DFT results

crystal; space group; case; theory; remark; B0 [GPa]
TaNbB4; Pmma; 2 + 2 superlattice; PBEsol; -; 311
BaSr2CaSe4; Cmmm; -; PBEsol; -; 45
half-Heusler LuNiBi; F-43m, cubic; -; PBEsol; -; 95
Li2YSbSe4; P2/m, monoclinic; -; PET-OMAD-S (machine-learned potential); -; 41
ZrTa5; Cmmm; -; PBEsol; -; 180
TaSi2C3; I-4m2, tetragonal; -; PBEsol; -; 211
WMoN2; Amm2; -; PBEsol; -; 387
ZrAuAl; P-6m2, hexagonal; -; PET-OMAD-S (machine-learned potential); -; 124
Nb3Al3Si2C4; P-3m1, trigonal; -; PET-OMat-S (machine-learned potential); -; 170
CuIr2; P-3m1, trigonal; -; PBEsol; -; 299
Na2InSbI6; R3, rhombohedral; -; PET-OMAD-S (machine-learned potential); -; 14
Mg6Si2N; Fm-3m, cubic; -; PET-OMAD-S (machine-learned potential); -; 62
BaLaCu2Bi2; P-3m1, trigonal; -; PBEsol; -; 55
Nb2SiSb3; P-4m2, tetragonal; -; SevenNet-l3i5 (machine-learned potential); -; 146
PtPdTe4; P-3m1; -; PBEsol; -; 66
ScZrNi4Al2; P-6m2, hexagonal; -; PET-OMat-S (machine-learned potential); -; 132
Ca2LaNbO6; R3, rhombohedral; -; PBEsol; -; 122
CSi5; Imm2, orthorhombic; -; PET-OMAD-S (machine-learned potential); -; 114
Ti2Cu5Pd; I4/mmm, tetragonal; -; PBEsol; -; 155
LiAgB2Te4; I-4, tetragonal; -; MACE-MPA-0 (machine-learned potential); doubtful: it relaxed to a cell whose proportions differ from the given one's by over 8%; 35
CsIrSe2; P63/mmc; -; PBEsol; -; 63
Mg2V4CN; P-3m1; -; MACE-MPA-0 (machine-learned potential); -; 119
Ta2V2CN; P-3m1, trigonal; -; PBEsol; -; 254
YScTi; I4mm, tetragonal; -; SevenNet-l3i5 (machine-learned potential); -; 68
RbSr2O6I; R-3; -; PBEsol; -; 55
Ca2Rh3As; R-3m; -; PBEsol; -; 130
Al2InGaAsSb3; Amm2; -; PET-MAD-S 1.6 (machine-learned potential); -; 50
AgGaSe2O8; C2/m, monoclinic; -; PBEsol; -; 43
CoRh; Amm2, orthorhombic; -; MACE-MPA-0 (machine-learned potential); -; 217
La3YCo4; Imm2, orthorhombic; -; PBEsol; -; 79
Ag2SrSnCl6; R3; -; PET-MAD-S 1.6 (machine-learned potential); -; 30
Ta2P3; P-6m2, hexagonal; -; MACE-MPA-0 (machine-learned potential); -; 143